r2SCAN meta-GGA gives Ni4Be3Si [R-3m] a L* value of 78, a color coordinate a* of 0.00, a CIELAB b* of 8 and a CIELAB chroma of 8.